Calculated properties

r2SCAN+rVV10 gives Ca2Y2S5 in Amm2 a volume of 23.8 Å³ per atom. PBE gives Ti2VTe in P42/mmc a net moment of 0.00 μB per atom. the RPA on formation and cohesion (on PBEsol's orbitals) predicts that Ca3VN3 in Cmcm has a formation energy by the RPA of -1.10 eV per atom and a cohesive energy by the RPA of 4.53 eV per atom. PBE gives AgPbF6 in P-1 a net moment of 0.00 μB per atom. HSE06 gives CaGa2Sb2O7 in R32 a calculated band gap of 4.20 eV. PBE gives K2LiBO3 in C2 a net moment of 0.00 μB per atom. r2SCAN predicts that CuScW2O8 in C2/m has a calculated band gap of 2.75 eV. r2SCAN predicts that a (110)-oriented ThNiSi surface in I41md (without spin polarization) has a work function of 3.52 eV. r2SCAN+rVV10 predicts that KInGeTe4 in I-4 has a net moment of 0.00 μB per atom. PBE predicts that ErRh2Cd in Fm-3m has an energy of formation of -0.58 eV per atom. r2SCANh predicts that KLi3TiO4 in Fmm2 has an energy of formation of -2.48 eV per atom. r2SCAN+U predicts that RbFeSiO4 in P63 has an energy of formation of -2.44 eV per atom. PBE gives β-magnesium diphosphate a calculated least direct gap of 5.58 eV. r2SCAN+U predicts that CoSc2RuO6 in R3 has a density of 5.16 g/cm³ and an energy above competing phases of 92 meV/atom. r2SCAN gives TlHgSeS in C2 an electronic permittivity by r2SCAN of 7.75. r2SCAN+U predicts that Rb2VF6 in C2/m (remark: the magnetic order is undecided) has a net moment of 0.11 μB per atom.